Computed values

r2SCAN gives SrRhO3 [Imma] a first-step weight loss due to O2 release of 1.7 %.
r2SCAN gives spinel Co2SiO4 a first-step weight loss due to O2 release of 15.2 %.
r2SCAN predicts that BaAgO2 [P4/mmm] has a first-step weight loss due to O2 release of 2.9 %.
r2SCAN gives TlRa2PaO6 [P63mc] a first-step weight loss due to O2 release of 0.8 %.
r2SCAN predicts that Na2Li2PbO4 [C2/m, monoclinic] has a first-step weight loss due to O2 release of 4.8 %.
r2SCAN gives Gd2CrO6 [I-42m, tetragonal] a first-step weight loss due to O2 release of 5.2 %.